crystal & symmetry & case & method & remark & result & measured \\
\hline
Zn$_2$SnO$_4$ & No. 91 & Sc$_\text{Zn}$ defect, substitutional site 4a, coordination number 6 with O ligands, mean bond length at the site 2.13 Å & DD-RSH-CAM + a hydrogenic model with r2SCAN's band mass & less sure for a partly filled d or f shell; the host's gap may be too wide; this method missed its lab check & trap level E$_t$ − E$_v$ (0/1+) 4.75 eV; trap depth E$_c$ − E$_t$ (0/1+) 0.03 eV & - \\
ζ-Nb$_2$O$_5$ & - & Re$_\text{Nb}$ defect & DFT-HSE06 & spin-orbit coupling matters here, and is left out; less sure for a partly filled d or f shell; a charge may not be stable; the host's gap is unsure & trap level E$_t$ − E$_v$ (0/1+) 2.88 eV; trap depth E$_c$ − E$_t$ (0/1+) 1.20 eV; trap level E$_t$ − E$_v$ (1-/0) 2.97 eV; trap depth E$_c$ − E$_t$ (1-/0) 1.11 eV & - \\
an extra Rh atom in amorphous silicon oxycarbide with 9% C and no H & - & mean over cells' lowest sites & HSE06 on r2SCAN geometries & not checked against measurements; the glass is a bond-switching model; inside a band & trap level E$_t$ − E$_v$ (2+/3+) -0.07 eV & - \\
AlN & - & Ta$_\text{Al}$ defect, μ$_{tot}$(q = +1) = 1 μB, μ$_{tot}$(q = 0) = 2 μB & DFT-r2SCAN & this method missed its lab check & trap level E$_t$ − E$_v$ (0/1+) 3.50 eV; trap depth E$_c$ − E$_t$ (0/1+) 1.41 eV & - \\
theta-Al$_2$O$_3$ & - & Ga$_\text{Al}$–V$_\text{O}$ pair, charge-state-specific ground-state geometry & DD-r2SCAN & not checked against measurements & trap level E$_t$ − E$_v$ (1-/0) 7.65 eV; linear pressure coefficient of ε(0/-1) − E$_{VBM}$ 17 meV/GPa; d[E$_C$ − ε(0/-1)]/dP 29 meV/GPa & - \\
C & Fd-3m & Be on C's site next to S on C's site, in its lowest form at each charge & DFT-r2SCAN & one charge would lose its carrier to a band & trap level E$_t$ − E$_v$ (1-/0) 4.36 eV; linear pressure coefficient of ε(0/-1) − E$_{VBM}$ 7 meV/GPa; d[E$_C$ − ε(0/-1)]/dP -2 meV/GPa & - \\
4H-SiC & - & Be$_\text{Si}$–Cl$_\text{C}$ pair, on a hexagonal C lattice site and a quasi-cubic Si lattice site, total spin moment 1 μB in the 0 charge state and 0 μB in the -1 charge state & DD-r2SCAN & depends on the cell's size & trap level E$_t$ − E$_v$ (1-/0) 3.03 eV; trap depth E$_c$ − E$_t$ (1-/0) 0.47 eV & - \\
ferroelectric orthorhombic HfO$_2$ & - & C$_\text{O}$ defect, 4-fold Hf-coordinated O site, mean distance 2.18 Å, total magnetic moment 0 μB for q = +4 and 1 μB for q = +3, metastable configuration for q = +4 & HISS & it has rearranged away from the named sites; this method missed its lab check & trap level E$_t$ − E$_v$ (3+/4+) 2.95 eV; trap depth E$_c$ − E$_t$ (3+/4+) 4.02 eV & - \\
ZrSiO$_4$ & No. 141 & P$_\text{i}$ defect & DFT-HSE06 & a lower state may be missing; the host's gap may be too narrow; this method missed its lab check & trap level E$_t$ − E$_v$ (1+/3+) 3.96 eV; trap depth E$_c$ − E$_t$ (1+/3+) 2.50 eV; trap level E$_t$ − E$_v$ (1-/1+) 3.99 eV; trap depth E$_c$ − E$_t$ (1-/1+) 2.47 eV; trap level E$_t$ − E$_v$ (3-/1-) 5.18 eV; trap depth E$_c$ − E$_t$ (3-/1-) 1.28 eV & - \\
ordered Ga$_{0.75}$Al$_{0.25}$P & No. 215 & N$_\text{i}$ defect, ordered alloy & DFT-HSE06 & a lower state may be missing; a charge may not be stable; this method missed its lab check & trap level E$_t$ − E$_v$ (1+/2+) 0.13 eV; trap depth E$_c$ − E$_t$ (1+/2+) 2.15 eV; trap level E$_t$ − E$_v$ (0/1+) 0.31 eV; trap depth E$_c$ − E$_t$ (0/1+) 1.98 eV & - \\
BN & No. 216 & B$_\text{N}$ defect, μ$_{tot}$(q = +2) = 0 μB, μ$_{tot}$(q = +1) = 1 μB & HISS & the spin is unsure; this method missed its lab check & trap level E$_t$ − E$_v$ (1+/2+) 0.64 eV; trap depth E$_c$ − E$_t$ (1+/2+) 6.01 eV & - \\
anatase TiO2 & I41/amd & N on O's site, net spin 1 μB at charge 0 and 0 μB at charge -1 & DFT-r2SCAN & one charge is never the lowest (negative U); this method missed its lab check & trap level E$_t$ − E$_v$ (1-/0) 0.99 eV; trap depth E$_c$ − E$_t$ (1-/0) 1.53 eV & TiO2 (phase not stated): defect level above the valence band = 0.75 eV (for N, acceptor, N 2p states) \\
ordered Mg$_{0.25}$Zn$_{0.75}$Se & No. 215 & Li$_\text{Mg}$ defect, ordered alloy & DD-RSH-CAM & a lower state may be missing; this method missed its lab check & trap level E$_t$ − E$_v$ (1-/1+) 0.58 eV; trap depth E$_c$ − E$_t$ (1-/1+) 2.79 eV & - \\
rutile GeO$_2$ & - & vanadium substituting for Ge, charge-state-specific ground-state geometry & DD-r2SCAN & not checked against measurements & trap level E$_t$ − E$_v$ (1-/0) 3.11 eV; linear pressure coefficient of ε(0/-1) − E$_{VBM}$ 20 meV/GPa; d[E$_C$ − ε(0/-1)]/dP 32 meV/GPa & - \\
rhombohedral BaTiO$_3$ & No. 160 & Mo$_\text{Ti}$ defect & DD-RSH-CAM & less sure for a partly filled d or f shell; a charge may not be stable & trap level E$_t$ − E$_v$ (0/1+) 3.24 eV; trap depth E$_c$ − E$_t$ (0/1+) 1.95 eV; trap level E$_t$ − E$_v$ (1-/0) 3.32 eV; trap depth E$_c$ − E$_t$ (1-/0) 1.88 eV & - \\
Fe substituting for Mo adjacent to V_Te in free-standing monolayer 2H-MoTe$_2$ & - & - & dielectric-dependent range-separated hybrid r2SCAN & the defect holds the carrier little better than the perfect sheet does; a charge is only barely stable; such values missed their lab check & trap level E$_t$ − E$_v$ (2-/1-) 1.81 eV; trap depth E$_c$ − E$_t$ (2-/1-) 0.10 eV; ε(-1/-2) vs. vacuum -3.59 eV & - \\